Calculated properties

We ran HSE06 on r²SCAN+rVV10 geometries on a free-standing HfO2 slab (parent phase: antipolar orthorhombic Pbca, orientation: (100), cation layers: 3) (indices defined for lattice constants 10.0, 5.2, 5.0 Å, nothing adsorbed) (remark: not checked against measurements; it may have no barrier to the lower form; only metastable; the k-mesh can miss a band edge) and found that its ionization potential (IP) at the face with the higher vacuum level is 8.02 eV, its IP (surface with the lower vacuum level) is 7.77 eV, its EEA on the high-vacuum-level side of the film is 3.21 eV, its electron affinity χ at the face with the lower vacuum level is 2.96 eV and its calculated band-gap energy (counting any surface states) is 4.8 eV. When a slab model of the tetragonal Hf0.5Zr0.5O2 (110) surface (P42/nmc, free-standing, 4 cation layers) (indexed on a 3.6 × 3.6 × 5.2 Å cell, Hf and Zr in alternate planes, in-plane lattice relaxed, with areas as cut, bare, held to its symmetry) is calculated with r²SCAN+rVV10 (remark: not checked against measurements; keeps its phase only while its symmetry is held; the k-mesh can miss a band edge), the mean ionization potential (IP) of the top and bottom surfaces is 7.63 eV, the mean electron affinity of the two faces is 4.13 eV and the calculated band-gap energy (counting any surface states) is 3.5 eV. When a free-standing (100) film of 6 cation layers cut from polar orthorhombic (Pca21) ZrO2 (polar axis c, with 1 × (O replaced by 2 Cl) on each face per 26 Å² cell) is calculated with one-shot HSE06 on r²SCAN+rVV10 orbitals and geometries (remark: not checked against measurements; the k-mesh can miss a band edge), the mean ionization potential (IP) of the top and bottom surfaces is 8.96 eV, the mean electron affinity of the two faces is 3.99 eV and the calculated band-gap energy (counting any surface states) is 5.0 eV.